PbCdSnS3 (P3m1), -0.75% equibiaxial strain in (0001) by HSE → relative change in the (0001) interplanar spacing 0.758 %
MgNiO2 (I41/amd), -1% biaxial strain in the (001) plane by HSE (remark: not the ground state) → maximum local spin moment 1.746 Bohr magnetons, total energy per atom referenced to zero strain 2.272 meV atom⁻¹, average in-plane stress (tensile positive) -4.063 GPa
Nb3W2Mo (P2/m) by r²SCAN → minimum distance from W to its nearest neighbors 2.677 Å, longest W–neighbour distance in the first coordination sphere 3.276 Å
Co5Ni (P4/mmm) by AM05 → electronic DOS in a window of about ±0.2 eV centered on the Fermi energy 1.085 states/eV per atom, spin polarization near E_F -72.46 %, maximum local spin moment 1.615 Bohr magnetons
ordered Ge2.5Si0.5N4 (R-3m) by GGA-PBEsol → v_t (polycrystal) 5.378 km s⁻¹, Debye temperature from elastic wave velocities 830.5 K
Fr3CsAt4 (Im-3m) by GGA-PBEsol → static dielectric constant 8.2
CsLaTe2 (R3m) by MACE-MPA-0+D3(BJ) (machine-learned potential) (remark: without LO-TO splitting) → ω_max(Γ) 133 1/cm
Cs3GaF6 (P-1) by WC (remark: doubtful: it includes the strain energy of another functional's geometry) → heat of formation -2.96 eV per atom
spinel MgV2O4 (Fd-3m), -1.6% uniaxial strain along [001] by PBEsol+DMFT (remark: not the ground state) → largest persistent d-electron local moment in the paramagnet 1.923 Bohr magnetons, largest equal-time local magnetic moment of any d shell 2.141 Bohr magnetons
MgAg2SiSSe3 (Cm) by GGA-PBEsol → mean atomic volume 23.6 A^3/atom
ordered ZrIn0.5Al0.5 (P4/mmm), +0.5% equibiaxial strain in (100) by HSE → mean atomic volume 20.7 A^3/atom
Bi3SbSe6 (Pm) by SCAN+rVV10 → m_h* (harmonic average over directions) 0.200 mₑ, ΔE_mix vs. R-3m Bi2Se3 and R-3m Sb2Se3 1.079 meV atom⁻¹